| crystal | system | theory | remark | phonon thermal conductivity at room temperature and a defect density of 1 × 10²¹ cm⁻³ [W m⁻¹ K⁻¹] |
|---|---|---|---|---|
| 4H-silicon carbide | As_{C}, 4H, hex. C site, net charge +1, excl. free-carrier scattering, orientation avg. | PBEsol (partly with r2SCAN force constants) + T-matrix and Boltzmann transport | the same calculation in r2SCAN missed its lab check on dopants that give free carriers; the defect's scattering is probably a little low; rough, as it's largely extrapolated to long waves | 68.3 |